Calculated properties

When monoclinic Fe2Ir2Rh2Pt3 (Cm, #8) is calculated with MACE-MPA-0 (machine-learned potential) (remark: not the ground state), the mixing energy relative to Fe2Ir4Pt3 and Fe2Rh4Pt3 in the C2/m structure is -6.037 meV/atom.